First-principles data

alpha-cristobalite SiO2 (101) with NH2 sites at an areal density of 4.9 per nm², reaction N-H* + Zr(NMe2)4 → N-Zr(NMe2)3* + HNMe2 (first ligand exchange), in-plane supercell area 1.63 nm² by r2SCAN+rVV10 (remark: this method missed its lab check on barriers; the surface is metastable, as it has a lower form) → barrier height referenced to the adsorbed state 0.44 eV, apparent barrier referenced to separated reactants -0.53 eV, reverse reaction barrier relative to the adsorbed product state 0.90 eV, overall energy barrier including desorption (largest rise from any state to a later one) 1.04 eV
otherwise H-terminated Si(001)-(2×1), reaction PH3(g) → PH2* + H* (dissociative adsorption) at neighbouring atoms of two dimers in one row (bare Si and bare Si), in-plane supercell area 2.36 nm² by ωB97M-V//r2SCAN+rVV10 (remark: r2SCAN+rVV10 missed its lab check on barriers) → barrier height referenced to the adsorbed state 0.26 eV, apparent barrier referenced to separated reactants -0.92 eV, barrier for the reverse reaction 2.00 eV